DFT (r2SCAN) run on LuRuO₄ (P2₁/c, #14) finished: theoretical density = 7.77 g/cm³, E_compound − E_competing phases = 54 meV atom⁻¹, E_coh per atom = 5.89 eV per atom
learned potential, on a structure that it relaxed and DFT didn't run on Ho₂MoC₂(001) surface (P4₂/mnm, #136) finished: OH adsorption energy E_ads by machine-learned force field (MLFF-optimised geometry, not re-optimised with DFT) = -2.60 eV
r²SCAN, against HSE06's band edges run on MgSnAsP (I2₁2₁2₁, #24), tin-on-magnesium antisite finished: depth of the deepest CTL from the closest band edge = 0.66 eV
DFT (r2SCAN) run on Mn₂Co₃Si (P3̄m1, #164) finished: bulk modulus B = 226 GPa
hybrid DFT (HSE06) run on Hf2GaN (P63/mmc) finished: ΔE_f = -1.18 eV per atom
DD-RSH-CAM with spin-orbit coupling run on chalcopyrite BeSnAs2 (I-42d) finished: offset of the lowest direct gap above the band gap calculated with DD-RSH-CAM = 0.17 eV
r²SCAN with the RPA's correction run on Ni₂ZrAl (Fm3̄m, #225), neutral missing nickel atom finished: RPA-corrected nickel vacancy formation energy = 0.80 eV
r²SCAN+U run on La₂Mo₂O₇ (Pnnm, #58) finished: maximum on-site magnetic moment = 0.85 Bohr magnetons, μ_0M = 0.00 T, E(lowest non-FM order) − E(FM) = -181 meV per magnetic atom
DFT (r2SCAN) run on MnNi4Al3 (Im-3m) finished: theoretical density = 6.48 g/cm³, E_compound − E_competing phases = 24 meV atom⁻¹, E_coh per atom = 4.64 eV per atom, density of states at the Fermi energy = 0.37 per eV per atom
r²SCAN+rVV10 run on NiAl2S4 (P-3m1) finished: spin-spiral stabilization energy relative to the most stable collinear configuration = 1.5 meV per magnetic atom, spin-spiral rotation angle per unit length = 246 ° per nm, spin-spiral period = 15 angstrom, angular deviation δθ from collinearity for the nearest twisted spin pair in the magnetic spiral = 89 degrees
DFT (r2SCAN) run on MnFeSi₂ (P2₁, #4) finished: average vacancy-set energy = 1.13 eV
DFT (r2SCAN) run on Zr₅Sn₃C(213̄0) surface (P6₃/mcm, #193) finished: work function = 4.39 eV
r²SCAN+rVV10 run on CaCu₆Ge₂ (P4/mmm, #123) finished: theoretical density = 7.19 g/cm³, E_compound − E_competing phases = 51 meV atom⁻¹, E_coh per atom = 4.09 eV per atom, density of states at the Fermi energy = 0.28 per eV per atom
band alignment in G0W0 (on r²SCAN's bands) run on Te₃SeO₈(001) surface (P1̄, #2) finished: ionisation energy of the most stable surface (G₀W₀) = 7.31 eV, depth of the G0W0 quasiparticle conduction band edge below the vacuum level = 2.88 eV
DFT (r2SCAN) run on La6BO6N3 (Cmcm) finished: theoretical density = 6.48 g/cm³, E_compound − E_competing phases = -19 meV atom⁻¹, E_coh per atom = 6.74 eV per atom; vs observed: density = 6.437 g/cm³ (orthorhombic, calculated from X-ray cell)
DFT (r2SCAN) run on CoS₂ (cobalt disulfide) (Pa3̄, #205), (110) slab finished: surface energy σ = 0.93 J m-2
hybrid DFT (HSE06) run on Al₂BiP (I4̄2d, #122) finished: ΔE_f = -0.33 eV per atom
hybrid DFT (HSE06) run on Gd2Ti2O7 (Fd-3m) finished: average volume per atom = 11.9 Å3/atom
DFT (r2SCAN) run on HfRhSi (Pnma, #62), dilute Sr solute finished: dilute heat of solution of Sr = 1.36 eV, Sr solution enthalpy at saturation = 2.20 eV, lattice volume change per dissolved strontium atom = 10.8 Å^3
RPBE run on InAlSb₂ (I4̄2d, #122) finished: E_ads(H) from RPBE = 0.54 eV
DFT (r2SCAN) run on Lu₁₅YV₁₆O₆₄ (I4̄m2, #119) finished: theoretical density = 6.16 g/cm³, E_compound − E_competing phases = 0 meV atom⁻¹, E_coh per atom = 6.64 eV per atom
DFT (r2SCAN) run on Ag₂CdSiTe₃S (Cm, #8) finished: average volume per atom = 28.9 Å3/atom
DFT (r2SCAN) run on Sc3Ir2In3 (P-62m) finished: shear modulus G = 49 GPa, elastic modulus = 129 GPa
hybrid DFT (HSE06) run on Sr₃MnTi₂O₉ (P3̄m1, #164) finished: calculated lowest direct bandgap = 3.48 eV